Computed values

B-type Sc2O3 (space group C2/m) was studied in HSE06, where its calculated lowest direct bandgap equals 5.52 eV. As measured, Sc2O3 (bixbyite, Ia-3) has a band gap of 6.3 eV.
ScGa3N4 (space group Pm-3m) was studied in DD-r²SCANH with spin-orbit coupling, where its calculated band gap Eg equals 1.39 eV.
rhombohedral Fe₃Ni₃Si₂ (space group R3m) was studied in r2SCAN, where its shear modulus G equals 63 GPa and its Young's modulus equals 173 GPa.
Within PBE, cubic Pd₆Tl₂B (space group Fm3̄m) is found to have a V/N of 16.1 Å³ per atom.